## methylated a-SiO2 (SiOCH model) with 2.8 Si-CH3 and 1.4 OH per nm², reaction O-[C3H9Si]* + Ta(NtBu)(NMe2)3 → O-Ta(NtBu)(NMe2)2* + [C3H9Si]NMe2 (Ta(NtBu)(NMe2)3 = (tert-butylimido)tris(dimethylamido)tantalum) at a full inhibitor layer of (dimethylamino)trimethylsilane (bound by SiMe3(NMe2) + H* → SiC3H9* + C2H7N; 0.7 per nm²), in-plane cell area 1.45 nm², pressure of the gas 10 Pa
transition-state theory on r²SCAN+rVV10 results
remark: not checked against measurements; from a constrained structure, not a true saddle; one patch of a glass that a learned potential made; the slab may have a lower form; with estimated vibrations
log10(r_net / s⁻¹) per site at 150 °C, competing reactions neglected: -13.6
log10(r_net / s⁻¹) per site at 250 °C, competing reactions neglected: -11.7
log10(r_net / s⁻¹) per site at 350 °C, competing reactions neglected: -10.3

## bare W(110), reaction AlMe2(OiPr) → AlC4H10O* + CH3* (AlMe2(OiPr) = isopropoxodimethylaluminium) at a full inhibitor layer of bis(dimethylamino)dimethylsilane (bound by SiMe2(NMe2)2 → SiC4H12N* + C2H6N*; 1.3 per nm²), 1.48 nm² cell, gas at 10 Pa
transition-state theory on rev-vdW-DF2//r²SCAN+rVV10 results
remark: not checked against measurements; from a constrained structure, not a true saddle; the product can fall back, so it assumes a further step that takes 1 s; the top may be a constrained point on the way into the layer; with estimated vibrations
log10(r_net / s⁻¹) per site at 150 °C, competing reactions neglected: -6.6
log10(r_net / s⁻¹) per site at 250 °C, competing reactions neglected: -7.8
log10(r_net / s⁻¹) per site at 350 °C, competing reactions neglected: -9.1

## a-Al2O3 (7.2 OH/nm²), reaction [C4H7O2]* + MoO2Cl2 → Cl* + [C4H7O2]MoO2Cl* at a full inhibitor layer of butanoic acid (bound by nPrCOOH + OH* → C4H7O2* + H2O; 4.5 per nm²), in-plane cell area 1.11 nm², pressure of the gas 10 Pa
transition-state theory on rev-vdW-DF2//r²SCAN+rVV10 results
remark: not checked against measurements; an unconfirmed saddle; in the adsorbed product the ligand only bridges to the surface; one patch of a glass that a learned potential made; the product can fall back, so it assumes a further step that takes 1 s; the slab has a lower form; with estimated vibrations
log10(r_net / s⁻¹) per site at 250 °C, competing reactions neglected: -20.6
log10(r_net / s⁻¹) per site at 400 °C, competing reactions neglected: -19.0
log10(r_net / s⁻¹) per site at 550 °C, competing reactions neglected: -18.0

## amorphous HfO2 with 6.7 OH per nm², reaction O-H* + Hf(NMe2)4 → O-Hf(NMe2)3* + HNMe2 (Hf(NMe2)4 = tetrakis(dimethylamido)hafnium) at a full inhibitor layer of hexamethyldisilazane (bound by SiMe3(NHSiMe3) + H* → SiC3H9* + SiC3H11N; 2.5 per nm²), 1.19 nm² cell, gas at 10 Pa
transition-state theory on rev-vdW-DF2//r²SCAN+rVV10 results
remark: not checked against measurements; a surface atom is drawn up, over an unknown barrier; one patch of a glass that a learned potential made; the top may be a constrained point on the way into the layer; with estimated vibrations
log10(r_net / s⁻¹) per site at 150 °C, competing reactions neglected: -16.3
log10(r_net / s⁻¹) per site at 250 °C, competing reactions neglected: -14.2
log10(r_net / s⁻¹) per site at 350 °C, competing reactions neglected: -12.8

## bare Ru(0001), reaction Ru(tmm)(CO)3 → C7H5O3Ru* + H* (by C-H scission; Ru(tmm)(CO)3 = tricarbonyl(trimethylenemethane)ruthenium) at a full inhibitor layer of trimethylamine (bound by NMe3 → C3H8N* + ½ H2; 3.2 per nm²), 1.57 nm² cell, gas at 10 Pa
transition-state theory on rev-vdW-DF2//r²SCAN+rVV10 results
remark: not checked against measurements; assumes that the H is carried off; with estimated vibrations
log10(r_net / s⁻¹) per site at 150 °C, competing reactions neglected: -10.2
log10(r_net / s⁻¹) per site at 250 °C, competing reactions neglected: -8.5
log10(r_net / s⁻¹) per site at 350 °C, competing reactions neglected: -7.3

## hydroxylated (-111) surface of monoclinic ZrO2, with 4.5 bridging OH groups per nm², reaction O-H* + MoCp2H2 → O-MoH2(C5H5)* + CpH (MoCp2H2 = bis(cyclopentadienyl)dihydridomolybdenum), in-plane cell area 1.33 nm², pressure of the gas 10 Pa
transition-state theory on HSE06-D3(BJ)//r²SCAN+rVV10 results
remark: r2SCAN+rVV10 missed its lab check on sticking probabilities; includes a rearrangement of the surface
log10(r_net / s⁻¹) per site at 150 °C, competing reactions neglected: -5.0
log10(r_net / s⁻¹) per site at 250 °C, competing reactions neglected: -3.9
log10(r_net / s⁻¹) per site at 350 °C, competing reactions neglected: -3.4
log10(r_net / s⁻¹) per site at 450 °C, competing reactions neglected: -3.0

## bare Cu(111), reaction Zr(NMe2)4 → C8H23N4Zr* + H* (by C-H scission; Zr(NMe2)4 = tetrakis(dimethylamido)zirconium), 0.88 nm² cell, gas at 10 Pa
transition-state theory on optB88-vdW//r²SCAN+rVV10 results
remark: r2SCAN+rVV10 missed its lab check on sticking probabilities; assumes that the H is carried off; crowded by its periodic images; with estimated vibrations
log10(r_net / s⁻¹) per site at 150 °C, competing reactions neglected: 4.2
log10(r_net / s⁻¹) per site at 250 °C, competing reactions neglected: 4.1
log10(r_net / s⁻¹) per site at 350 °C, competing reactions neglected: 3.3
log10(r_net / s⁻¹) per site at 450 °C, competing reactions neglected: 2.3

## a-TiO2 (4.1 OH/nm²), reaction O-[C3H9Si]* + Hf(NMe2)4 → O-Hf(NMe2)3* + [C3H9Si]NMe2 (Hf(NMe2)4 = tetrakis(dimethylamido)hafnium) at a full inhibitor layer of (dimethylamino)trimethylsilane (bound by SiMe3(NMe2) + H* → SiC3H9* + C2H7N; 3.4 per nm²), in-plane cell area 1.46 nm², pressure of the gas 10 Pa
transition-state theory on HSE06-D3(BJ)//r²SCAN+rVV10 results
remark: not checked against measurements; from a constrained structure, not a true saddle; one patch of a glass that a learned potential made; with estimated vibrations
log10(r_net / s⁻¹) per site at 150 °C, competing reactions neglected: -17.2
log10(r_net / s⁻¹) per site at 250 °C, competing reactions neglected: -15.1
log10(r_net / s⁻¹) per site at 350 °C, competing reactions neglected: -13.6

## Mo (110), bare, reaction Mo(cht)(CO)3 → Mo(cht)(CO)2* + CO* (Mo(cht)(CO)3 = tricarbonyl(cycloheptatriene)molybdenum) at a full inhibitor layer of 3-hexyne (bound by hexyne → C6H9* + ½ H2; 3.3 per nm²), less one molecule per cell,, in-plane cell area 1.54 nm², pressure of the gas 10 Pa
transition-state theory on r²SCAN+rVV10 results
remark: not checked against measurements; a spectator ligand has slipped on or left its metal; from a constrained structure, not a true saddle; with estimated vibrations
log10(r_net / s⁻¹) per site at 150 °C, competing reactions neglected: 4.2
log10(r_net / s⁻¹) per site at 250 °C, competing reactions neglected: 4.1
log10(r_net / s⁻¹) per site at 350 °C, competing reactions neglected: 4.1

## amorphous Si3N4 with 4.3×10¹⁴ cm⁻² NH2 and 4.3×10¹⁴ cm⁻² NH, reaction N-H* + SiH3(nBu) → N-SiH2(nBu)* + H2 (SiH3(nBu) = butylsilane), in-plane cell area 1.16 nm², pressure of the gas 10 Pa
transition-state theory on ωB97M-V//r²SCAN+rVV10 results
remark: r2SCAN+rVV10 missed its lab check on sticking probabilities; its edge-sharing tetrahedra may be unusually reactive; one patch of a glass that a learned potential made; the slab has a lower form
log10(r_net / s⁻¹) per site at 150 °C, competing reactions neglected: -12.2
log10(r_net / s⁻¹) per site at 250 °C, competing reactions neglected: -10.2
log10(r_net / s⁻¹) per site at 350 °C, competing reactions neglected: -8.8
log10(r_net / s⁻¹) per site at 450 °C, competing reactions neglected: -7.8

## H/Si(100)-(2×1) at one H per dimer atom, reaction Si-H* + MoO2Cl2 → Si-Cl* + MoHO2Cl at a full inhibitor layer of butylphosphonic acid (bound by BuPO3H2 + H* → PC4H10O3* + H2; 5.1 per nm²), in-plane cell area 1.18 nm², pressure of the gas 10 Pa
transition-state theory on HSE06-D3(BJ)//r²SCAN+rVV10 results
remark: not checked against measurements; a higher saddle may lie on the way; from a constrained structure, not a true saddle; the true top may be higher; with estimated vibrations
log10(r_net / s⁻¹) per site at 250 °C, competing reactions neglected: -17.9
log10(r_net / s⁻¹) per site at 400 °C, competing reactions neglected: -14.0
log10(r_net / s⁻¹) per site at 550 °C, competing reactions neglected: -11.5

## W native oxide, modeled as a-WO3 with 4.1 OH/nm², reaction O-H* + Hf(NMe2)4 → O-Hf(NMe2)3* + HNMe2 (Hf(NMe2)4 = tetrakis(dimethylamido)hafnium) at a full inhibitor layer of acetic acid (bound by AcOH + OH* → C2H3O2* + H2O; 3.4 per nm²), less one molecule per cell,, in-plane cell area 1.46 nm², pressure of the gas 10 Pa
transition-state theory on HSE06-D3(BJ)//r²SCAN+rVV10 results
remark: not checked against measurements; from a constrained structure, not a true saddle; its electronic state is in doubt; may be too low, as electrons probably enter the slab's coarsely sampled conduction band; one patch of a glass that a learned potential made; the constraint may raise the top; with estimated vibrations
log10(r_net / s⁻¹) per site at 150 °C, competing reactions neglected: -2.0
log10(r_net / s⁻¹) per site at 250 °C, competing reactions neglected: -2.6
log10(r_net / s⁻¹) per site at 350 °C, competing reactions neglected: -3.0

## bare TiN(100), reaction MeSH → CH3S* + H* (by C-H scission, with the H going to the surface's N; MeSH = methanethiol), 1.16 nm² cell, gas at 10 Pa
transition-state theory on rev-vdW-DF2//r²SCAN+rVV10 results
remark: this method missed its lab check on sticking probabilities; the product can fall back, so it assumes a further step that takes 1 s; with estimated vibrations
log10(r_net / s⁻¹) per site at 150 °C, competing reactions neglected: -17.1
log10(r_net / s⁻¹) per site at 250 °C, competing reactions neglected: -16.2
log10(r_net / s⁻¹) per site at 350 °C, competing reactions neglected: -15.6
log10(r_net / s⁻¹) per site at 450 °C, competing reactions neglected: -15.2

## Cu2O(100) with 5.6 bridging OH/nm² (model of native copper oxide), reaction O-H* + MoCl5 → O-MoCl4* + HCl at a full inhibitor layer of aniline (bound by aniline + OH* → C6H6N* + H2O; 4.2 per nm²), less one molecule per cell,, in-plane cell area 1.43 nm², pressure of the gas 10 Pa
transition-state theory on HSE06-D3(BJ)//r²SCAN+rVV10 results
remark: not checked against measurements; an unconfirmed saddle; its electronic state is in doubt; the adsorbed precursor is ionized, so this holds only at about one per cell; with estimated vibrations
log10(r_net / s⁻¹) per site at 250 °C, competing reactions neglected: 0.4
log10(r_net / s⁻¹) per site at 400 °C, competing reactions neglected: 2.8
log10(r_net / s⁻¹) per site at 550 °C, competing reactions neglected: 3.3

## clean TiC(100), reaction BuSH → SBu* + H* (by S-H scission; BuSH = butanethiol), in-plane cell area 1.21 nm², pressure of the gas 10 Pa
transition-state theory on rev-vdW-DF2//r²SCAN+rVV10 results
remark: this method missed its lab check on sticking probabilities; the product can fall back, so it assumes a further step that takes 1 s
log10(r_net / s⁻¹) per site at 150 °C, competing reactions neglected: 3.7
log10(r_net / s⁻¹) per site at 250 °C, competing reactions neglected: 0.4
log10(r_net / s⁻¹) per site at 350 °C, competing reactions neglected: -1.9
log10(r_net / s⁻¹) per site at 450 °C, competing reactions neglected: -3.5